When SrWF6 (Fm-3m) (started as I4/m) is calculated with vdW-DF-cx, the energy relative to the P312 phase is 52.92 meV per atom.